Computed values

WC gives the (11-20) surface of SrCaNi3 (P3m1) (8.0 Å film) a vacuum work function of 2.29 eV.

DFT (PBEsol) predicts that CuSiAsS (11-20) (R3m) (3.8 Å thin film) has a conduction band minimum below the vacuum level of 4.13 eV.

hybrid DFT (HSE06) predicts that a neutral As-on-In antisite (next to 2 As and 2 Sb) in In2Al5AsSb6 (Imm2) (28-atom cell) has an average displacement of first-nearest-neighbor atoms away from the defect site of -0.012 Å and a largest host-atom relaxation distance of 0.053 Å.

hybrid DFT (HSE06) gives Cs2CdGeTe4 (I-42m) a ΔEf of -0.72 eV atom⁻¹.

vdW-DF-C09 predicts that a neutral O vacancy in K3WO3F3 (R3) (30-atom cell) has a theoretical width of the largest electronic gap close to EF of 3.035 eV and a theoretical energy gap between occupied and unoccupied states of 1.171 eV. Experiment gives undoped K3WO3F3 (phase not stated) a band gap of 4.3 eV (single crystal, inter-band transition energy).

hybrid DFT (HSE06) predicts that a neutral missing Ge atom (site 2 of 2) in PdCo7Si2Ge2 (Pm) (periodic cell with 24 atoms) (remark: doubtful: the cells may be in different spin or electronic states, so their differences needn't come from the stated change) has a DOS near EF (about ±0.4 eV) of 0.215 states/eV per atom, an electron spin polarization in an energy window around EF of 5.61 %, a net μ_spin per cell of 20.46 Bohr magnetons and a largest single-site spin moment (m_max) of 1.926 Bohr magnetons.

HISS gives Hf2Ti2C3N (R-3m) a theoretical energy band gap of 0.00 eV.

DFT (r2SCAN) gives In3Al2PAs4 (100) (Imm2) (6.2 Å thin film) a VBM depth below vacuum of 5.29 eV.